When the (11-20) facet of ordered Sn0.25Si0.75 (R3m) (6.0 Å film, hydrogen-capped) is calculated with GGA-PBE, the calculated smallest direct gap is 1.458 eV.